1. Nd11Mn4In9 [Cmmm]: PBE lattice constant a 14.97 Å, lattice constant b 22.43 Å, lattice constant c 3.832 Å
2. Fe4Co3Pd [P4/mmm], P4/mmm order with 33% unlike pairs: MACE-MPA-0 (machine-learned potential) volume 12.3 Å³ per atom
3. WSnO5 [#31]: PBE calculated band gap 0.70 eV
4. rutile SnO2 [P42/mnm]: HSE06 calculated smallest direct gap 2.432 eV [experiment: band gap = 3.6 eV (tetragonal)]